First-principles data

| Formula | Symmetry | Method | Long-wavelength index of refraction | High-frequency dielectric constant | Index of refraction n for 589 nm light | Zero-frequency electronic birefringence Δn(0) | Birefringence at 589 nm | Direct absorption onset at α = 1 μm⁻¹ [eV] |
|---|---|---|---|---|---|---|---|---|
| tetragonal Ag2CuTaTe4 | P-42m, tetragonal | r²SCAN+rVV10 shifted to the HSE06 gap | 2.86 | 8.17 | 3.38 | 0.115 | 0.264 | 2.37 |